DFT results

formula	space group	case	functional	remark	total-energy difference E − E_P213 [meV/atom]
CoSi (cobalt monosilicide)	Fm-3m, cubic	-	SCAN	doubtful: it includes the strain energy of another functional's geometry	813.8
RuGe	P63/mmc, hexagonal	wurtzite-type initial configuration	DFT-PBEsol	-	607.3
FeSi	P63/mmc	started as NiAs type	DFT-r2SCAN	doubtful: it includes the strain energy of another functional's geometry	216.7
SiO2 (silica)	P6222, hexagonal	-	DFT-PBEsol	-	4.46